Calculated properties

compound	space group	case	theory	remark	N↑ − N↓ summed over all Ga atoms [electrons]	N↑ − N↓ summed over all O atoms [electrons]	N↑ − N↓ summed over all Sr atoms [electrons]
β-Ga2O3	C2/m	strontium dopant on a gallium site (SrGa), q = 0, S = 1/2, 6-fold coordinated Ga site with a mean O–Ga distance of 2.00 Å, approximate C1 symmetry	PBEsol on HSE06 geometries	a lower, rearranged state exists	-0.01	0.99	0.01